The etch step (*O)3SiF + HF(g) → (*O)2SiF2 + *OH (HF breaking the Si-O back bond, with a neighbouring group of the surface as the proton's relay) on a-SiO₂ slab carrying 1.4 free OH per nm² of surface (cleavage of the 1.62 Å bond of the Si initially coordinated by F at 1.58 Å and O at 1.62, 1.64 and 1.66 Å, cell area 1.45 nm²) was studied in transition-state theory on HSE06-D3(BJ)//r²SCAN+rVV10 (remark: r2SCAN+rVV10 missed its lab check on barriers; one patch of a glass that a learned potential made; one site of one small amorphous model; the surface is metastable, as it has a lower form), where its log10 of the rate of passage through the TS in s⁻¹ per free site from the gas-phase reactant at 1 Torr and 25 °C equals -18.7, its log10 of the rate of passage through the TS in s⁻¹ per free site from the gas-phase reactant at 1 Torr and 250 °C equals -9.6, its log10 of the rate of passage through the TS in s⁻¹ per free site from the gas-phase reactant at 1 Torr and 600 °C equals -4.7, its common logarithm of the rate coefficient in s⁻¹ for crossing the barrier from the adsorbed state at 25 °C equals -14.8, its common logarithm of the rate coefficient in s⁻¹ for crossing the barrier from the adsorbed state at 250 °C equals -3.3 and its common logarithm of the rate coefficient in s⁻¹ for crossing the barrier from the adsorbed state at 600 °C equals 2.8.

The etch step (*Si)(*SiH)2SiF + HCl(g) → (*Si)(*SiH)SiClF + *SiH2 (HCl breaking the Si-Si chain bond) on Si(110) surface with each topmost Si atom bonded to one H atom (computational cell spanning 1.25 nm² in the surface plane) was studied in transition-state theory on HSE06-D3(BJ)//r²SCAN+rVV10 (remark: r2SCAN+rVV10 missed its lab check on barriers), where its log10 of the rate of passage through the TS in s⁻¹ per free site from the gas-phase reactant at 1 Torr and 25 °C equals -24.0, its log10 of the rate of passage through the TS in s⁻¹ per free site from the gas-phase reactant at 1 Torr and 250 °C equals -12.4, its log10 of the rate of passage through the TS in s⁻¹ per free site from the gas-phase reactant at 1 Torr and 600 °C equals -6.1, its common logarithm of the rate coefficient in s⁻¹ for crossing the barrier from the adsorbed state at 25 °C equals -18.4 and its common logarithm of the rate coefficient in s⁻¹ for crossing the barrier from the adsorbed state at 250 °C equals -5.4.